First-principles data

Q: What does HSE06 give for TiZr2N [Immm, orthorhombic]?
A: The theoretical band gap is 0.0 eV.

Q: What does LDA give for SnPbZn2SeTe3 [Pm, monoclinic]?
A: The theoretical band gap is 0.2 eV.

Task: estimate the HSE06+D3(BJ) result for Re3S5Te [Cm].
Answer: theoretical band gap 0.0 eV

Q: What does HSE06 give for ZrRhNiIn [F-43m, cubic]?
A: The theoretical band gap is 0.0 eV.

Task: estimate the optB88-vdW result for Rh2CuAl2 [P3m1, trigonal].
Answer: theoretical band gap 0.0 eV

Task: estimate the DD-r²SCANH result for Rb2TaNbO6 [R3m] (on the lattice of K2TaNbO6).
Answer: theoretical band gap 3.7 eV

Q: What does HSE06 give for InFeF6 [P-1, triclinic] (-1% [11-20] uniaxial strain)?
A: The theoretical band gap is 5.1 eV.

Q: What does GW (G₀W₀@PBE) give for SrNiF6 [R-3, rhombohedral]?
A: The theoretical band gap is 4.7 eV.

Q: What does M06-SX give for CdZnGe2P4 [I-4, tetragonal]?
A: The theoretical band gap is 2.0 eV.

Q: What does DD-RSH-CAM+SOC give for Sr2Ca4TeSe4S [C2, monoclinic]?
A: The theoretical band gap is 3.2 eV.

Q: What does r2SCAN give for NaCsTe [F-43m, cubic]?
A: The theoretical band gap is 2.1 eV.

Q: What does PBE0 give for LiSrAs [P4/nmm]?
A: The theoretical band gap is 2.1 eV.